Simulation summary

[DFT (PBEsol)] PbCdSn2Te4 [I4/mmm, #139]: formation energy = -0.30 eV per atom
[DFT (PBEsol)] La2Pd4P3 [I-4m2, #119]: c33 = 237.1 GPa, c44 = 45.07 GPa, polycrystalline Poisson's ratio ν (Hill average) = 0.330, longitudinal wave velocity of the polycrystalline aggregate = 5.092 km s⁻¹, polycrystalline transverse sound velocity = 2.565 km s⁻¹, θ_D from elastic constants = 324.9 K